First-principles data

* CH$_{3}$OH(a) → CH$_{3}$O(a) + H(a) on Ir(211) precovered with 1.6 hexafluoroacetylacetonato ligands/nm², 1.82 nm² cell, hfac: hexafluoroacetylacetonate: r2SCAN+rVV10//rev-vdW-DF2 (remark: the same calculation in rev-vdW-DF2 missed its lab check on clean surfaces' barriers) activation energy from the adsorbed reactant 0.98 eV, reverse barrier height, E$_{b}$,rev, from products at infinite separation on the surface 1.35 eV
* transfer of one hydrogen atom from (CH3)2NNH2* to the surface, leaving CH3N(CH2)NH2*, on Mo(110) initially covered with 2.3 Cp rings/nm², A = 1.75 nm²: r2SCAN+rVV10//rev-vdW-DF2 (remark: the same calculation in rev-vdW-DF2 missed its lab check on clean surfaces' barriers) activation energy from the adsorbed reactant 0.37 eV
* reaction ScCp2Cl* → Sc(cyclo[CCHCHCHCH])CpCl* + H* on Al/Sc-terminated Al3Sc(111) precovered with 5.4 C2H5 per nm², slab area 2.03 × 10⁻¹⁴ cm² per cell: rev-vdW-DF2 (remark: this method missed its lab check on clean surfaces' barriers; the barrier may be too high, as the path starts above the reactants' lowest state) activation energy from the adsorbed reactant 2.08 eV, transition-state level on the energy profile, with the gas-phase reactant as zero 1.38 eV
* reaction ScCp3* → Sc(cyclo[CCHCHCHCH])Cp2* + H* on Sc/Si-terminated ScSi(010) (axes c < a < b): optB88-vdW//rev-vdW-DF2 (remark: the same calculation in rev-vdW-DF2 missed its lab check; an adsorbate's ring lies on the surface, and has nearly left its metal) activation energy from the adsorbed reactant 0.41 eV
* Al(CH$_{3}$CH(CH$_{2}$)CH$_{3}$)2(EtCp)(a) → Al(CH$_{3}$CH(CH$_{2}$)CH$_{3}$)(EtCp)(a) + CH$_{3}$CH(CH$_{2}$)CH$_{3}$(a) on aluminum-terminated RuAl(100): rev-vdW-DF2 (remark: this method missed its lab check; an adsorbate's ring lies on the surface, and has nearly left its metal) activation energy from the adsorbed reactant 0.44 eV
* NH$_{3}$(a) → NH$_{2}$(a) + H(a) on the Rh(111) surface with a preadsorbed fluorine density of 11.9 atoms/nm², slab area 1.01 × 10⁻¹⁴ cm² per cell: r2SCAN+rVV10//rev-vdW-DF2 (remark: the same calculation in rev-vdW-DF2 missed its lab check on clean surfaces' barriers; the slab's lower magnetic state isn't used) activation energy from the adsorbed reactant 2.56 eV, coverage-induced shift of the transition-state energy from its clean-surface value, both relative to the gas phase -0.03 eV
* reaction HI* → H* + I* on Al-terminated θ-CuAl2(001) precovered with 6.8 I per nm², slab area 1.46 × 10⁻¹⁴ cm² per cell: rev-vdW-DF2 (remark: this method missed its lab check on clean surfaces' barriers; the surface itself rearranges; the barrier may be too low, as DFT didn't follow the whole path) activation energy from the adsorbed reactant 0.71 eV, reverse barrier height, E$_{b}$,rev, from products at infinite separation on the surface 0.94 eV, transition-state level on the energy profile, with the gas-phase reactant as zero 0.46 eV
* the reaction SiClN(C(CH3)(NCH(CH3)2))(CH(CH3)2)* → iPr-amd* + SiCl* on Ni/Si-terminated NiSi(010) (axes b < a < c), iPr-amd: N,N'-diisopropylacetamidinate: optB88-vdW//rev-vdW-DF2 (remark: the same calculation in rev-vdW-DF2 missed its lab check; the surface itself rearranges) activation energy from the adsorbed reactant 0.41 eV
* dissociation of adsorbed Al(CH$_{3}$CH(CH$_{2}$)CH$_{3}$)Br into adsorbed AlBr and adsorbed CH$_{3}$CH(CH$_{2}$)CH$_{3}$ on Al-terminated D023-ZrAl$_{3}$(110): r2SCAN+rVV10//rev-vdW-DF2 (remark: the same calculation in rev-vdW-DF2 missed its lab check) activation energy from the adsorbed reactant 0.44 eV
* SiCl$_{2}$F(a) → SiClF(a) + Cl(a) on Ti$_{5}$Si$_{3}$(0001)-Si/Ti: r2SCAN+rVV10//rev-vdW-DF2 (remark: the same calculation in rev-vdW-DF2 missed its lab check; run without spin, with rev-vdW-DF2's change with spin added; the program warned about an electronic state) activation energy from the adsorbed reactant 0.82 eV
* reaction Hf(N(CH3)2)2(NH3)* → Hf(HN(CH3)2)(N(CH3)2)(NH2)* on Hf/N-terminated HfN(100): optB88-vdW//rev-vdW-DF2 (remark: the same calculation in rev-vdW-DF2 missed its lab check; further bonds break past the saddle) activation energy from the adsorbed reactant 0.99 eV
* the reaction Si3H8* → SiH3SiH2SiH2* + H* on Si-terminated CoSi2(111) precovered with 1.3 iPr-amd per nm², 1.49 nm² cell, iPr-amd: N,N'-diisopropylacetamidinate: rev-vdW-DF2 (remark: this method missed its lab check on clean surfaces' barriers) activation energy from the adsorbed reactant 0.57 eV, reverse barrier height, E$_{b}$,rev, from products at infinite separation on the surface 1.53 eV, transition-state level on the energy profile, with the gas-phase reactant as zero 0.17 eV
* the reaction Ru(Me-amd)2(CO)2* → Ru(CH3NC(CH3)NCH2)(Me-amd)(CO)2* + H* on Ru(0001) precovered with 1.3 Me-amd per nm², 1.59 nm² cell, Me-amd: N,N'-dimethylacetamidinate: r2SCAN+rVV10//rev-vdW-DF2 (remark: the same calculation in rev-vdW-DF2 missed its lab check on clean surfaces' barriers; the search may have missed a lower arrangement of the layer) activation energy from the adsorbed reactant 0.46 eV, transition-state level on the energy profile, with the gas-phase reactant as zero -4.51 eV
* reaction Mo(PF3)* → Mo* + PF3* on Si-terminated hexagonal MoSi2(10-11): rev-vdW-DF2 (remark: this method missed its lab check; only an estimate, as no saddle converged) activation energy from the adsorbed reactant 1.17 eV
* reaction TiCpCl3* → TiCpCl2* + Cl* on Si-terminated C54-TiSi2(111) precovered with 13.9 H per nm², slab area 1.36 × 10⁻¹⁴ cm² per cell: optB88-vdW//rev-vdW-DF2 (remark: the same calculation in rev-vdW-DF2 missed its lab check on clean surfaces' barriers; the surface itself rearranges; may include a further rebuilding of the surface) activation energy from the adsorbed reactant 0.87 eV, transition-state level on the energy profile, with the gas-phase reactant as zero 0.14 eV
* reaction SiI$_{3}$N(CH$_{3}$)$_{2}$* → SiI$_{2}$N(CH$_{3}$)$_{2}$* + I* on Si-terminated ZrSi$_{2}$(021) (axes c < a < b): optB88-vdW//rev-vdW-DF2 (remark: the same calculation in rev-vdW-DF2 missed its lab check) activation energy from the adsorbed reactant 0.00 eV, transition-state level on the energy profile, with the gas-phase reactant as zero -1.14 eV